Computed values

tin at the Σ5 [001](310) symmetrical tilt grain boundary in fcc rhodium, substituting for Rh, 1.09 solute atoms per nm²
functional: r2SCAN
shortest Sn–Rh interatomic distance: 2.72 Å
Bader partial charge on the Sn solute: 0.84 e
grain boundary expansion relative to the clean boundary, measured along the boundary normal: 0.05 Å